With HSE06, we obtain for O$_6$RuSr$_2$Ti (space group #87) (at 10 GPa) a calculated band gap of 0.00 eV.